DFT results

PBEsol run on ReNbS2Te2, sheet, +3.6% biaxial strain in its plane finished: elastic strain energy = 30.63 meV per atom, average in-plane stress (tensile positive) = 4.114 N/m
rev-vdW-DF2 run on Cd2Zn3SeTe4 (R3m), at 0.5 GPa (remark: doubtful: the cell isn't fully relaxed) finished: calculated E_gap = 0.36 eV
PBE run on MgCdIn4Te8 (F-43m) finished: electronic DOS in a window of about ±0.4 eV centered on the Fermi energy = 0.118 states/eV per atom
r²SCAN run on ZrTiO4 (Pmn21) finished: effective mass of electrons = 1.01 m_0
PBE0 run on tetragonal gallium aluminum antimonide GaAl₂Sb₃ (I4̄m2), -0.5% uniaxial strain along [001] finished: calculated minimum vertical band gap = 2.012 eV
PBE run on hafnium tin selenide HfSnSe₄, two-dimensional crystal, on the lattice of HfSnS4 finished: mean NN distance = 2.677 Å, height difference Δz between the highest and lowest atoms = 3.301 Å, ⟨d⟩ from the Se site to its 3 NNs = 2.694 Å
PET-MAD-S 1.6 (machine-learned potential) run on rutile GeO2 (P42/mnm), at 6 GPa finished: lowest q = 0 optical phonon frequency ν_opt (minus sign if imaginary) = 160.3 cm⁻¹
PET-MAD-S 1.6+D3(BJ) (machine-learned potential) run on Y2ScInN4 (R-3m), +3% biaxial strain in the (10-10) plane finished: elastic strain energy = 25.52 meV per atom, average in-plane stress (σ_xx + σ_yy)/2 (tensile > 0) = 9.782 GPa
LAK run on rhombohedral IrCo₃ intermetallic (R3̄m) finished: electronic DOS in a window of about ±0.2 eV centered on the Fermi energy = 0.732 states/eV per atom, Fermi velocity averaged over the Fermi surface = 4.534 10⁵ m/s, spin polarization near E_F = -66.82 %, max. atomic spin moment m_s = 2.050 μB
PBE+U run on cubic gadolinium copper germanide Gd₆Cu₁₆Ge₇ (Fm3̄m) finished: net magnetization = 0.99 μ_B/atom
LDA run on monoclinic ordered Ga₀.₅Al₀.₅As₀.₅P₀.₅ (Cm) (remark: doubtful: the result may owe much to the strain of another method's geometry) finished: effective mass of electrons = 0.13 m_0
PET-MAD-S 1.6 (machine-learned potential) run on cubic AuZn₂ intermetallic (Fm3̄m), on the lattice of AuAl2 finished: C11 = 86.56 GPa, C12 = 86.72 GPa, C44 = -7.68 GPa
PBE run on cubic manganese selenide MnSe₂ (Fd3̄m), on the lattice of MnS2 finished: mean NN distance = 2.424 Å, ⟨d⟩ from the Se site to its 3 NNs = 2.424 Å
PBE run on PtPdSe2S2, sheet, +1.5% uniaxial strain along a shortest lattice vector finished: a-axis length = 5.699 Å, lattice parameter b = 5.737 Å, mean NN distance = 2.306 Å, height difference Δz between the highest and lowest atoms = 1.359 Å, minimum first-shell distance around Pt = 2.322 Å, maximum first-shell bond length around platinum = 2.462 Å
PBE run on rhombohedral niobium nitride Nb₃N₂ (R3̄m), +2% biaxial strain in the (0001) plane finished: V/N = 12.8 Å³/atom
PBE run on monoclinic ordered Ge₀.₅Si₀.₅O₂ (C2) finished: effective mass of electrons = 0.65 m_0